supported Ag_4 cluster on bare TiN(111), Ti-terminated, without surface reaction / GGA-PBEsol (remark: the same calculation in r2SCAN+rVV10 missed its lab check; a larger cell may hold a lower, longer shape; the program warned about an electronic state; the slab's magnetism may be an artefact) / energy of the heaped or upright form less the flat-lying form 1.29 eV
molybdenum cluster (n = 6) on a bare TaN(100) substrate in the distorted cubic phase, without surface reaction / GGA-PBEsol (remark: the same calculation in r2SCAN+rVV10 missed its lab check; rests on an intact structure that is metastable against reacting with the surface; a soft, vacancy-free slab, unlike the real crystal) / energy of the heaped or upright form less the flat-lying form 0.39 eV